First-principles data

We ran PBE on a platinum-on-ruthenium substitution in B2 RuAl (#221) (1 out of 16) (remark: doubtful) and found that its near-Fermi-level density of states (DOS, window half-width ≈ 0.4 eV) is 0.688 states/eV per atom.
We ran r2SCAN+SOC on HfTa2Mo2C5 (C2/m) and found that its near-Fermi-level density of states (DOS, window half-width ≈ 0.4 eV) is 0.307 states/eV per atom.
When Ga substituting for Cu in Sn3CuO4 (P4mm) (1 in 4) is calculated with LDA, the near-Fermi-level density of states (DOS, window half-width ≈ 0.4 eV) is 0.132 states/eV per atom.
When the (100) surface of PtIrSi2 (Pmn21) (3.5 Å film) is calculated with revPBE, the near-Fermi-level density of states (DOS, window half-width ≈ 0.4 eV) is 0.590 states/eV per atom.
We ran LDA on an antimony-on-germanium substitution in GeSi<sub>3</sub>C<sub>3</sub>Sn (#156) (1 out of 4) and found that its near-Fermi-level density of states (DOS, window half-width ≈ 0.4 eV) is 0.174 states/eV per atom.
When NbV<sub>3</sub> (#225) is calculated with PBE, the near-Fermi-level density of states (DOS, window half-width ≈ 0.4 eV) is 1.624 states/eV per atom, the highest Γ-point phonon frequency of the simulation cell is 248.2 cm^-1, the direction-averaged Drude plasma frequency is 7.342 eV, the product of resistivity and electron mean free path, averaged over directions is 3.874 10⁻¹⁶ Ω m² and the alloy formation energy referenced to the Im-3m phases of vanadium and niobium is 48.74 meV atom⁻¹.
When Ge<sub>3</sub>Si<sub>2</sub>C (#156) is calculated with PBEsol+D3(BJ), the near-Fermi-level density of states (DOS, window half-width ≈ 0.4 eV) is 0.104 states/eV per atom.
When a silver-on-gold substitution in PdAu (#166) (biaxially strained by +0.8% in the (0001) plane ({111} in cubic notation), 25% replaced by silver) is calculated with PBE (remark: doubtful), the near-Fermi-level density of states (DOS, window half-width ≈ 0.4 eV) is 0.610 states/eV per atom.